Simulation summary

r²SCAN+rVV10 run on amorphous Si91Al9 oxynitride with 60% N (remark: a learned potential made the glass) finished: mass density (ρ) = 2.902 g/cm^3, elastic modulus = 195 GPa, average coordination number of the cations = 4.01, average bond length = 1.718 angstrom, ΔE_f = -1.74 eV/atom
r²SCAN+rVV10 run on amorphous Al58Zr23Mg19 oxide (remark: a learned potential made the glass) finished: mass density (ρ) = 3.821 g/cm^3, elastic modulus = 137 GPa, average coordination number of the cations = 5.07, average bond length = 1.940 angstrom, ΔE_f = -3.29 eV/atom